Calculated properties

clean Si(001)-2×1 with rebonded SB steps, reaction SiH3Cl(g) → SiH2Cl* + H* (dissociative adsorption) at two neighbouring rebonded atoms at a step's foot (bare Si and bare Si), 4.73 nm² cell; r2SCAN+rVV10 (remark: a structure isn't fully relaxed; the steps were kept buckled, though a level form with spins is lower in some methods); length of the new Si-Si bond in the product: 2.33 Å; length of the new H-Si bond in the product: 1.49 Å